Calculations on the reaction O-[C6H11]* + Hf(NMe2)4 → O-Hf(NMe2)3* + [C6H11]NMe2 (Hf(NMe2)4 = tetrakis(dimethylamido)hafnium) at a full inhibitor layer of 3-hexyne (bound by hexyne + H* → C6H11*; 3.1 per nm²), less one molecule per cell, on TiN(111) covered by a complete O layer continuing the N sublattice, with H on one third of the O atoms (10 Pa gas pressure, 1.62 nm² cell) with transition-state theory on optB88-vdW//r2SCAN+rVV10 (remark: not checked against measurements; a surface atom is drawn up, over an unknown barrier; from a constrained structure, not a true saddle; other bonds change too; with estimated vibrations) yield a decadic logarithm of the rate coefficient in s⁻¹ for reaction out of the adsorbed state at 250 °C of -22.2.

Calculations on the reaction Ru(PhEt)(Et-chd) → Ru(PhEt)* + Et-chd (Ru(PhEt)(Et-chd) = (1-ethyl-1,4-cyclohexadiene)(ethylbenzene)ruthenium) at a full inhibitor layer of (dimethylamino)trimethylsilane (bound by SiMe3(NMe2) + H* → SiC3H9* + C2H7N; 2.8 per nm²), less one molecule per cell, on a-SiO₂ with a surface OH coverage of 4.1 per nm² (10 Pa gas pressure, 1.45 nm² cell) with transition-state theory on r2SCAN+rVV10 (remark: not checked against measurements; from a constrained structure, not a true saddle; one patch of a glass that a learned potential made; the constraint may raise the top; the slab has a lower form; the true top may be higher; with estimated vibrations) yield a decadic logarithm of the rate coefficient in s⁻¹ for reaction out of the adsorbed state at 250 °C of -13.7.

With transition-state theory on rev-vdW-DF2//r2SCAN+rVV10, we obtain for the reaction O-H* + Ru(EtCp)2 → O-Ru(EtCp)* + EtCpH (Ru(EtCp)2 = bis(ethylcyclopentadienyl)ruthenium) at a full inhibitor layer of 3-hexyne (bound by hexyne + H* → C6H11*; 2.8 per nm²) on w-CoO(0001) with a bridging OH density of 5.7 × 10¹⁴ cm⁻² (Co native oxide model) (10 Pa gas pressure, 1.40 nm² cell) (remark: not checked against measurements; from a constrained structure, not a true saddle; this method nearly closes the oxide's gap; with estimated vibrations) a decadic logarithm of the rate coefficient in s⁻¹ for reaction out of the adsorbed state at 250 °C of -51.7.

Calculations on the reaction [C8H17S]* + HfCp(NMe2)3 → NMe2* + [C8H17S]Hf(C5H5)(NMe2)2 (HfCp(NMe2)3 = (cyclopentadienyl)tris(dimethylamido)hafnium) at a full inhibitor layer of 1-octanethiol (bound by OctSH → C8H17S* + ½ H2; 5.7 per nm²) on clean ruthenium (0001) surface (10 Pa gas pressure, 1.57 nm² cell) with transition-state theory on optB88-vdW//r2SCAN+rVV10 (remark: not checked against measurements; from a constrained structure, not a true saddle; with estimated vibrations) yield a decadic logarithm of the rate coefficient in s⁻¹ for reaction out of the adsorbed state at 250 °C of -90.1.

With transition-state theory on rev-vdW-DF2//r2SCAN+rVV10, we obtain for the reaction O-H* + HfCl4 → O-HfCl3* + HCl at a full inhibitor layer of p-toluidine (bound by toluidine + OH* → C7H8N* + H2O; 4.2 per nm²) on a-HfO₂ with a surface OH coverage of 6.7 per nm² (10 Pa gas pressure, 1.19 nm² cell) (remark: not checked against measurements; an unconfirmed saddle; one patch of a glass that a learned potential made; other bonds change too; with estimated vibrations) a decadic logarithm of the rate coefficient in s⁻¹ for reaction out of the adsorbed state at 250 °C of -6.9.

Calculations on the reaction Hf(NEtMe)4 → C12H31HfN4* + H* (by C-H scission; Hf(NEtMe)4 = tetrakis(ethylmethylamido)hafnium) on clean copper (100) surface (10 Pa gas pressure, 1.01 nm² cell) with transition-state theory on optB88-vdW//r2SCAN+rVV10 (remark: r2SCAN+rVV10 missed its lab check on sticking probabilities; crowded by its periodic images) yield a decadic logarithm of the rate coefficient in s⁻¹ for reaction out of the adsorbed state at 250 °C of 4.7, a log10 k_r (reverse reaction, k_r in s⁻¹) at 250 °C of 6.8 and a log10 of the reaction probability per impingement at T = 250 °C of -1.1.

Calculations on the reaction Mo(NtBu)2(NMe2)* + H2 → MoH(NtBu)(NHtBu)(NMe2)* on amorphous Ta₂O₅ at a coverage of 4.7 OH/nm² after conversion of one O-H* site to O-Mo(NᵗBu)₂(NMe₂)* by Mo(NᵗBu)₂(NMe₂)₂ with release of HNMe₂ (10 Pa gas pressure, 1.27 nm² cell) with transition-state theory on HSE06-D3(BJ)//r2SCAN+rVV10 (remark: not checked against measurements; one patch of a glass that a learned potential made; the reference surface relaxed to a lower form; the slab has a lower form; with estimated vibrations) yield a decadic logarithm of the rate coefficient in s⁻¹ for reaction out of the adsorbed state at 250 °C of -3.9.

With transition-state theory on rev-vdW-DF2//r2SCAN+rVV10, we obtain for the reaction O-H* + MoCl5 → O-MoCl4* + HCl at a full inhibitor layer of trimethoxy(phenyl)silane (bound by SiPh(OMe)3 + H* → SiC8H11O2* + CH4O; 1.8 per nm²) on a-Al₂O₃ with a surface OH coverage of 7.2 per nm² (10 Pa gas pressure, 1.11 nm² cell) (remark: not checked against measurements; one patch of a glass that a learned potential made; the slab has a lower form; with estimated vibrations) a decadic logarithm of the rate coefficient in s⁻¹ for reaction out of the adsorbed state at 400 °C of 3.8.

With transition-state theory on optB88-vdW//r2SCAN+rVV10, we obtain for the reaction N-H* + Ir(MeCp)(chd) → N-Ir(MeCp)(chd·H)* (Ir(MeCp)(chd) = (1,3-cyclohexadiene)(methylcyclopentadienyl)iridium) on amorphous Si₃N₄ film surface with NH₂ and NH site densities of 4.3 and 4.3 nm⁻², respectively (10 Pa gas pressure, 1.16 nm² cell) (remark: r2SCAN+rVV10 missed its lab check on sticking probabilities; its edge-sharing tetrahedra may be unusually reactive; one patch of a glass that a learned potential made; the saddle may be that of another motion; the slab has a lower form; with estimated vibrations) a decadic logarithm of the rate coefficient in s⁻¹ for reaction out of the adsorbed state at 250 °C of -5.8.

With transition-state theory on HSE06-D3(BJ)//r2SCAN+rVV10, we obtain for the reaction [C5H7O2]* + Zr(NMe2)4 → NMe2* + [C5H7O2]Zr(NMe2)3* (Zr(NMe2)4 = tetrakis(dimethylamido)zirconium) at a full inhibitor layer of acetylacetone (enol) (bound by Hacac + OH* → C5H7O2* + H2O; 3.0 per nm²) on hydroxylated monoclinic ZrO2(-111), with 4.5 bridging OH per nm² (1.33 nm² cell, gas at 10 Pa) (remark: not checked against measurements; a higher saddle may lie on the way; an unconfirmed saddle; with estimated vibrations) a decadic logarithm of the rate coefficient in s⁻¹ for reaction out of the adsorbed state at 250 °C of -18.6.

Calculations on the reaction MoF6 → MoF4* + F* + F* (in which further bonds part too) on clean tantalum (110) surface (10 Pa gas pressure, 1.23 nm² cell) with transition-state theory on optB88-vdW//r2SCAN+rVV10 (remark: r2SCAN+rVV10 missed its lab check on sticking probabilities; a higher saddle may lie on the way; a lower path may exist; from a constrained structure, not a true saddle; its electronic state is in doubt; other bonds change too; the adsorbed molecule has a nearly broken bond; the path was followed in a higher electronic state; with estimated vibrations) yield a decadic logarithm of the rate coefficient in s⁻¹ for reaction out of the adsorbed state at 250 °C of 10.9.

Calculations on the reaction Ru(tmm)(CO)3 → Ru(tmm)(CO)2* + CO* (Ru(tmm)(CO)3 = tricarbonyl(trimethylenemethane)ruthenium) at a full inhibitor layer of butanal (bound by butanal → C4H7O* + ½ H2; 5.9 per nm²), less one molecule per cell, on bare Mo(110) (1.54 nm² cell, gas at 10 Pa) with transition-state theory on optB88-vdW//r2SCAN+rVV10 (remark: not checked against measurements; from a constrained structure, not a true saddle; the inhibitors move aside, over an unknown barrier; the top may be a constrained point on the way into the layer; the top may be too high; with estimated vibrations) yield a decadic logarithm of the rate coefficient in s⁻¹ for reaction out of the adsorbed state at 250 °C of -7.3.

Calculations on the reaction O-H* + HfCl4 → O-HfCl3* + HCl at a full inhibitor layer of ethanol (bound by EtOH + OH* → C2H5O* + H2O; 3.4 per nm²), less one molecule per cell, on a-MoO₃ with 4.1 OH/nm² (Mo native oxide model) (10 Pa gas pressure, 1.46 nm² cell) with transition-state theory on HSE06-D3(BJ)//r2SCAN+rVV10 (remark: not checked against measurements; from a constrained structure, not a true saddle; one patch of a glass that a learned potential made; the products lie above the transition state; with estimated vibrations) yield a decadic logarithm of the rate coefficient in s⁻¹ for reaction out of the adsorbed state at 250 °C of 4.9.

Calculations on the reaction Ge-H* + Ru(EtCp)2 → Ge-Ru(EtCp)* + EtCpH (Ru(EtCp)2 = bis(ethylcyclopentadienyl)ruthenium) at a full inhibitor layer of (dimethylamino)trimethylsilane (bound by SiMe3(NMe2) + H* → SiC3H9* + C2H7N; 3.3 per nm²), less one molecule per cell, on Si₀.₅Ge₀.₅(100) whose mixed Si-Ge dimers bear OH on Si and H on Ge, on alternating sides of the row (10 Pa gas pressure, 1.22 nm² cell) with transition-state theory on rev-vdW-DF2//r2SCAN+rVV10 (remark: not checked against measurements; a higher saddle may lie on the way; from a constrained structure, not a true saddle; one random arrangement of the alloy; with estimated vibrations) yield a decadic logarithm of the rate coefficient in s⁻¹ for reaction out of the adsorbed state at 250 °C of -21.4.

With transition-state theory on optB88-vdW//r2SCAN+rVV10, we obtain for the reaction Ru(dmbd)(CO)3 → C9H9O3Ru* + H* (by C-H scission, with the H going to the surface's N; Ru(dmbd)(CO)3 = tricarbonyl(2,3-dimethylbutadiene)ruthenium) on bare cubic TaN(100), distorted (1.54 nm² cell, gas at 10 Pa) (remark: r2SCAN+rVV10 missed its lab check on sticking probabilities; a structure isn't fully relaxed; includes a rearrangement of the surface; its electronic state is in doubt; the adsorbed molecule has a nearly broken bond; the ideal slab's distortion is peculiar to this cell; with estimated vibrations) a decadic logarithm of the rate coefficient in s⁻¹ for reaction out of the adsorbed state at 250 °C of -3.4.

With transition-state theory on rev-vdW-DF2//r2SCAN+rVV10, we obtain for the reaction [C4H9S]* + MoO2(acac)2 → acac* + [C4H9S]MoO2(acac) (MoO2(acac)2 = bis(acetylacetonato)dioxomolybdenum) at a full inhibitor layer of butanethiol (bound by BuSH → C4H9S* + ½ H2; 6.1 per nm²), less one molecule per cell, on clean tungsten (110) surface (10 Pa gas pressure, 1.48 nm² cell) (remark: not checked against measurements; from a constrained structure, not a true saddle; its electronic state is in doubt; the reference layer relaxed to a lower form; with estimated vibrations) a decadic logarithm of the rate coefficient in s⁻¹ for reaction out of the adsorbed state at 250 °C of -29.3.

With transition-state theory on HSE06-D3(BJ)//r2SCAN+rVV10, we obtain for the reaction Si-H* + HfCp(NMe2)3 → Si-Hf(C5H5)(NMe2)2* + HNMe2 (HfCp(NMe2)3 = (cyclopentadienyl)tris(dimethylamido)hafnium) on NH₂- and H-passivated Si(100)-(2×1) with one of each on every dimer and the NH₂ groups lined up on a single side of the row (10 Pa gas pressure, 1.18 nm² cell) (remark: r2SCAN+rVV10 missed its lab check on sticking probabilities; a lower path may exist; with estimated vibrations) a decadic logarithm of the rate coefficient in s⁻¹ for reaction out of the adsorbed state at 250 °C of 3.6.

With transition-state theory on rev-vdW-DF2//r2SCAN+rVV10, we obtain for the reaction HfCp(NMe2)3 → Hf(NMe2)3* + C5H5* (HfCp(NMe2)3 = (cyclopentadienyl)tris(dimethylamido)hafnium) on clean platinum (111) surface (10 Pa gas pressure, 1.07 nm² cell) (remark: this method missed its lab check on sticking probabilities; a lower path may exist; crowded by its periodic images; its electronic state is in doubt; with estimated vibrations) a decadic logarithm of the rate coefficient in s⁻¹ for reaction out of the adsorbed state at 250 °C of 3.2.